Computed values

RPBE//rev-vdW-DF2 predicts that SiH3SiH2SiH2* → SiH3SiH2* + SiH2* on Ni-terminated δ-Ni2Si(100) (b < a < c) (remark: not checked against measurements; an adsorbate has partly split; a bond is so stretched that an adsorbate may be little more than its pieces) has a ΔrE for separately adsorbed species of -0.13 eV.
r2SCAN+rVV10 predicts that the reaction AlEt3 → AlEt2* + Et* (AlEt3 = triethylaluminium) at a full inhibitor layer of aniline (bound by aniline → C6H6N* + ½ H2; 2.0 per nm²), less one molecule per cell, on clean (110) surface of tungsten (lateral cell area: 1.48 nm²) (remark: not checked against measurements) has an E(adsorbed products) − E(separated reactants) of -3.14 eV.
optB88-vdW//rev-vdW-DF2 gives the reaction Ti(N(CH3)2)2(NH3)* → Ti(N(CH3)2)(NH3)* + N(CH3)2* on N/Ti-terminated TiN(100) (remark: this method puts whole depositions too far uphill) a ΔrE for separately adsorbed species of 1.34 eV.
RPBE//rev-vdW-DF2 predicts that the elementary step AlH2F* → AlHF* + H* at the Al/Co-terminated (110) surface of CoAl (remark: this method puts whole depositions too far uphill) has a ΔrE for separately adsorbed species of -0.19 eV.
rev-vdW-DF2 predicts that CH3NH2(a) → CH3NH(a) + H(a) on the Si-terminated (111) face of CoSi2 (remark: not checked against measurements) has a ΔrE for separately adsorbed species of -0.25 eV.
optB88-vdW//rev-vdW-DF2 gives the surface step cyclo[CH(SiI)CHCHCHCH]* → (Cp)* + SiI* on the Si-terminated C54-TiSi2(111) surface (remark: not checked against measurements; the surface itself rearranges) a ΔrE for separately adsorbed species of -0.17 eV.
rev-vdW-DF2 gives SiH3CH3(a) → SiH2CH3(a) + H(a) on the Si-terminated (111) face of NiSi2 (remark: not checked against measurements) a ΔrE for separately adsorbed species of -0.75 eV.
HSE06-D3(BJ)//r2SCAN+rVV10 gives the reaction HfCl4 → HfCl3* + Cl* at a full inhibitor layer of methanesulfonic acid (bound by MeSO3H + OH* → CH3SO3* + H2O; 4.2 per nm²), less one molecule per cell, on amorphous HfO2 surface with an OH density of 6.7 nm⁻² (lateral cell area: 1.19 nm²) (remark: not checked against measurements; one patch of a glass that a learned potential made; other bonds change too; the reference layer relaxed to a lower form) an E(adsorbed products) − E(separated reactants) of -0.71 eV.
optB88-vdW//r2SCAN+rVV10 gives the reaction NH2* + EtOH → OEt* + NH3 (EtOH = ethanol) on amorphous Si3N4 with 4.3 NH2 and 4.3 NH per nm² (1.16 nm² cell) (remark: not checked against measurements; its edge-sharing tetrahedra may be unusually reactive; one patch of a glass that a learned potential made; the slab has a lower form) an E(adsorbed products) − E(separated reactants) of -1.29 eV, an E(separated products) − E(separated reactants) of -0.76 eV and a desorption energy of the gaseous by-product of 0.53 eV.
rev-vdW-DF2 on r2SCAN+rVV10 geometries predicts that the reaction Ti-O + HF → Ti-F + H-O of one molecule with one Ti-O bond in a-TiO2 (minimum over the sampled bonds of this type) (remark: the same calculation in r2SCAN+rVV10 missed its lab check on reaction energies; a learned potential made the glass; the search is unsure in glasses with a metal; the attacked bond doesn't fully break) has a net reaction energy E_rxn (reference: molecule in vacuum and empty glass matrix, negative values favorable) of -1.10 eV.
rev-vdW-DF2//r2SCAN+rVV10 predicts that the reaction CCTBA → C12H9Co2O6* + H* (by C-H scission; CCTBA = dicobalt hexacarbonyl tert-butylacetylene) on clean (0001) surface of ruthenium (lateral cell area: 1.01 nm²) (remark: not checked against measurements) has an E(adsorbed products) − E(separated reactants) of -6.85 eV.
r2SCAN+rVV10//rev-vdW-DF2 predicts that the reaction Mo((CH3)3CN)2(N(CH3)2)2* → Mo((CH3)3CN)2(CH3NCH2)(N(CH3)2)* + H* on Mo(321) (remark: this method puts whole depositions too far uphill) has a ΔrE for separately adsorbed species of -1.64 eV.
rev-vdW-DF2 on r2SCAN+rVV10 geometries gives the reaction Si-O + HF → Si-F + H-O of one molecule with one Si-O bond in a-SiO2 (normal density, bond-switching model) (a single 1.64 Å bond, picked for its low product energy, between the attacked Si (bound to 4 O) and the leaving O (bound to 2 Si, bond angle 143°)) (remark: the same calculation in r2SCAN+rVV10 missed its lab check on reaction energies; the glass is a bond-switching model) a net reaction energy E_rxn (reference: molecule in vacuum and empty glass matrix, negative values favorable) of -1.01 eV.
r2SCAN+rVV10//rev-vdW-DF2 gives the surface reaction SiCl3CH3_ads → SiCl2CH3_ads + Cl_ads on single-crystal Cu(111) (remark: not checked against measurements) a ΔrE for separately adsorbed species of -0.85 eV.
RPBE//rev-vdW-DF2 gives the surface reaction BHCl2_ads → BHCl_ads + Cl_ads on single-crystal Ni(111) (remark: not checked against measurements) a ΔrE for separately adsorbed species of -0.70 eV.
r2SCAN+rVV10 predicts that the reaction SiH3Cl(g) → SiH2Cl* + H* (dissociative adsorption) at neighbouring atoms of two dimers in one row (bare Si and bare Si) on clean Si(001) 2×1 (2.36 nm² slab cell) (remark: not checked against measurements; the path was followed in a higher electronic state) has an energy of the product relative to the separated reactants of -2.28 eV.
optB88-vdW//rev-vdW-DF2 predicts that CCCCC(a) → CCC(a) + C2(a) at the Si-terminated Mo3Si(110) surface (remark: not checked against measurements) has a ΔrE for separately adsorbed species of 0.46 eV.
optB88-vdW//r2SCAN+rVV10 predicts that the reaction Ru(EtCp)2 → C14H17Ru* + H* (by C-H scission, and then H2O leaves to the gas; Ru(EtCp)2 = bis(ethylcyclopentadienyl)ruthenium) at a full inhibitor layer of aniline (bound by aniline + OH* → C6H6N* + H2O; 3.6 per nm²), less one molecule per cell, on wurtzite-type CoO(0001) surface with a bridging OH coverage of 5.7 nm⁻² (model of the native oxide of Co) (lateral cell area: 1.40 nm²) (remark: not checked against measurements; other bonds change too; the reference layer relaxed to a lower form; this method nearly closes the oxide's gap) has an E(adsorbed products) − E(separated reactants) of 0.35 eV and an E(separated products) − E(separated reactants) of 1.46 eV.
rev-vdW-DF2 predicts that the reaction Mo((CH3)3CNH2)((CH3)3CN)N* → Mo((CH3)3CN)N* + (CH3)3CNH2* on Mo/N-terminated β-Mo2N(001) (remark: this method puts whole depositions too far uphill; the program warned about an electronic state) has a ΔrE for separately adsorbed species of 0.01 eV.
optB88-vdW//r2SCAN+rVV10 gives the reaction OH* + pyrrole → NC4H4* + H2O on amorphous Al2O3 surface with an OH density of 7.2 nm⁻² (lateral cell area: 1.11 nm²) (remark: not checked against measurements; one patch of a glass that a learned potential made; other bonds change too; the slab has a lower form) an E(adsorbed products) − E(separated reactants) of -0.01 eV, an E(separated products) − E(separated reactants) of 0.97 eV and a desorption energy of the gaseous by-product of 0.99 eV.
RPBE//rev-vdW-DF2 gives the reaction Ta((CH3)3CN)(N(CH3)2)3* → Ta(CH3C(CH2)(CH3)N)(N(CH3)2)3* + H* on Si-terminated TaSi2(10-12) (remark: this method puts whole depositions too far uphill) a ΔrE for separately adsorbed species of 0.14 eV.
RPBE//rev-vdW-DF2 predicts that Al(CH3O)Cl(a) → Al(CH3O)(a) + Cl(a) on the Al-terminated (110) face of Al3Ta (remark: this method puts whole depositions too far uphill) has a ΔrE for separately adsorbed species of 0.82 eV.
RPBE//r2SCAN+rVV10 gives the reaction Mg (adatom) + In (top layer) → Mg (top layer) + In (adatom) (an adatom's exchange into the top layer) on clean InP (110) (1.47 nm² slab cell) (remark: not checked against measurements) an energy of the products relative to the reactants of -0.70 eV.
r2SCAN on r2SCAN+rVV10 geometries gives the reaction C=C + HF → C(F)-CH of one molecule with one C=C bond in hydrogenated amorphous carbon with 36 atomic percent hydrogen (simulated as C96H54) (at one 1.34 Å bond picked for a low transition state, with the attacked C bonded to 3 C, and the double bond's other C to 1 H and 2 C at angles of 116° and 128° to the bond) (remark: the same calculation in r2SCAN+rVV10 missed its lab check on reaction energies; the glass is a bond-switching model) a net reaction energy E_rxn (reference: molecule in vacuum and empty glass matrix, negative values favorable) of -0.68 eV.
RPBE//rev-vdW-DF2 predicts that the reaction Al(N(CH3)2)2(Cp)* → Al(N(CH3)2)2* + (Cp)* on Al/Rh-terminated RhAl(110) (remark: this method puts whole depositions too far uphill) has a ΔrE for separately adsorbed species of -1.03 eV.
r2SCAN+rVV10 predicts that the reaction MoO2Cl2 → MoOCl2* + O* at a full inhibitor layer of butanethiol (bound by BuSH → C4H9S* + ½ H2; 6.1 per nm²) on clean (0001) surface of cobalt (lateral cell area: 1.47 nm²) (remark: not checked against measurements; the inhibitors move aside, over an unknown barrier) has an E(adsorbed products) − E(separated reactants) of -0.02 eV.
r2SCAN+rVV10//rev-vdW-DF2 gives the surface reaction NH2NH_ads → NH2N_ads + H_ads on single-crystal Rh(111) (remark: not checked against measurements; the slab's lower magnetic state isn't used) a ΔrE for separately adsorbed species of -0.03 eV.
rev-vdW-DF2 gives the elementary step CH3N* → CH2N* + H* at the Al/Sc-terminated (111) surface of Al3Sc (remark: not checked against measurements) a ΔrE for separately adsorbed species of 0.66 eV.
rev-vdW-DF2 gives SiHI* -> SiH* + I* on IrSi(011) with Si termination, in the b < a < c setting (remark: not checked against measurements) a ΔrE for separately adsorbed species of 0.10 eV.
rev-vdW-DF2 on r2SCAN+rVV10 geometries predicts that the reaction Al-O + H2O → Al-OH + H-O of one molecule with one Al-O bond in a-Al2SiO5 (one typical reaction site, bond length 1.87 Å, first shell of the attacked Al: 5 O, of the leaving O: 4 Al at 84°, 123° and 138° to the bond) (remark: the same calculation in r2SCAN+rVV10 missed its lab check on reaction energies; a learned potential made the glass; other bonds change too; the search is unsure in glasses with a metal) has a net reaction energy E_rxn (reference: molecule in vacuum and empty glass matrix, negative values favorable) of 0.77 eV.
r2SCAN+rVV10//rev-vdW-DF2 predicts that the elementary step CH3* → CH2* + H* at the Hf/N-terminated (100) surface of HfN (remark: not checked against measurements; the program warned about an electronic state) has a ΔrE for separately adsorbed species of 0.50 eV.
rev-vdW-DF2 predicts that the reaction CCHCHCHC* → CCHCHCC* + H* on Al/Ni-terminated NiAl(110) precovered with 8.5 O per nm² (0.94 nm² cell) (remark: not checked against measurements; the layer rearranges into a higher form than its reference, and a lower one may exist) has a ΔrE for separately adsorbed species of 1.35 eV.